Simulation summary

When trigonal SrY3Si8CN13 (P3) is calculated with r2SCAN0, the magnetization M is 0.00 μB/atom.
We ran r2SCAN+rVV10 on orthorhombic GaAlSe3 (Cmc21) and found that its magnetization M is 0.00 μB/atom.
We ran r2SCAN on rhombohedral Sr3PbS4 (R-3m) and found that its magnetization M is 0.00 μB/atom.
When orthorhombic ZrGe2 (Cmcm) is calculated with r2SCAN, the magnetization M is 0.00 μB/atom.
When tetragonal Ru2TiAl (I4/mmm) is calculated with r2SCAN, the magnetization M is 0.00 μB/atom.
We ran r2SCANh on K15AgN16O16F32 (Cm) and found that its magnetization M is 0.00 μB/atom.
When ZnZr(PO4)2 (I-4m2) is calculated with PBE0, the magnetization M is 0.00 μB/atom.
When orthorhombic Cs5BiHfO3 (Cmc21) is calculated with r2SCAN+rVV10, the magnetization M is 0.00 μB/atom.